## Fe7Co8Sb (#221)
r²SCAN results
total magnetic moment per atom: 2.22 μB per atom

## NiAs-type FeSb
r²SCAN results
maximum on-site magnetic moment: 2.51 Bohr magnetons
magnetisation μ0M: 0.00 T
absolute value of the spin polarization at EF: 0.0 %
min(E_non-FM) − EFM: -135 meV per magnetic atom